{"formula": "LuRu6P4", "sg": "P-6m2", "xc": "G₀W₀@r2SCAN", "G0W0 electron lifetime at 2 eV [fs]": 7.8, "G0W0 electron inelastic mean free path at 2 eV [nm]": 1.3, "G0W0 electron inelastic mean free path at 5 eV [nm]": 0.9, "quasihole lifetime at 2 eV from one-shot GW [fs]": 4.1, "hot-hole inelastic mean free path λ_h at 2 eV from one-shot GW [nm]": 0.7}
{"formula": "Sc4HfN5", "sg": "Immm", "xc": "G₀W₀@r2SCAN", "G0W0 electron lifetime at 2 eV [fs]": 5.6, "G0W0 electron inelastic mean free path at 2 eV [nm]": 4.5, "G0W0 electron inelastic mean free path at 5 eV [nm]": 0.8, "quasihole lifetime at 2 eV from one-shot GW [fs]": 24.5, "hot-hole inelastic mean free path λ_h at 2 eV from one-shot GW [nm]": 9.9}
{"formula": "intermetallic BaMg5Al2", "sg": "Immm", "xc": "G₀W₀@r2SCAN", "G0W0 electron lifetime at 2 eV [fs]": 7.5, "G0W0 electron inelastic mean free path at 2 eV [nm]": 4.3, "G0W0 electron inelastic mean free path at 5 eV [nm]": 1.0, "quasihole lifetime at 2 eV from one-shot GW [fs]": 3.5, "hot-hole inelastic mean free path λ_h at 2 eV from one-shot GW [nm]": 2.2}
{"formula": "intermetallic Ca4Cu3Ga", "sg": "Pmm2", "xc": "G₀W₀@r2SCAN", "G0W0 electron lifetime at 2 eV [fs]": 3.9, "G0W0 electron inelastic mean free path at 2 eV [nm]": 1.6, "G0W0 electron inelastic mean free path at 5 eV [nm]": 0.29, "quasihole lifetime at 2 eV from one-shot GW [fs]": 5.5, "hot-hole inelastic mean free path λ_h at 2 eV from one-shot GW [nm]": 1.5}
{"formula": "MgB2 (magnesium boride)", "sg": "I4_1/amd", "xc": "G₀W₀@r2SCAN", "G0W0 electron lifetime at 2 eV [fs]": 6.0, "G0W0 electron inelastic mean free path at 2 eV [nm]": 5.7, "G0W0 electron inelastic mean free path at 5 eV [nm]": 2.3, "quasihole lifetime at 2 eV from one-shot GW [fs]": 6.8, "hot-hole inelastic mean free path λ_h at 2 eV from one-shot GW [nm]": 5.2}
{"formula": "CaIrSn", "sg": "Pnma", "xc": "G₀W₀@r2SCAN", "G0W0 electron lifetime at 2 eV [fs]": 4.9, "G0W0 electron inelastic mean free path at 2 eV [nm]": 2.5, "G0W0 electron inelastic mean free path at 5 eV [nm]": 0.6, "quasihole lifetime at 2 eV from one-shot GW [fs]": 5.1, "hot-hole inelastic mean free path λ_h at 2 eV from one-shot GW [nm]": 0.48}
{"formula": "Ti4SiN2", "sg": "Cmcm", "xc": "G₀W₀@r2SCAN", "G0W0 electron lifetime at 2 eV [fs]": 4.7, "G0W0 electron inelastic mean free path at 2 eV [nm]": 0.8, "G0W0 electron inelastic mean free path at 5 eV [nm]": 0.2, "quasihole lifetime at 2 eV from one-shot GW [fs]": 4.7, "hot-hole inelastic mean free path λ_h at 2 eV from one-shot GW [nm]": 1.3}
{"formula": "intermetallic Na3Sr3Cd", "sg": "Imm2", "xc": "G₀W₀@r2SCAN", "G0W0 electron lifetime at 2 eV [fs]": 2.69, "G0W0 electron inelastic mean free path at 2 eV [nm]": 1.0, "G0W0 electron inelastic mean free path at 5 eV [nm]": 0.2, "quasihole lifetime at 2 eV from one-shot GW [fs]": 1.8, "hot-hole inelastic mean free path λ_h at 2 eV from one-shot GW [nm]": 0.8}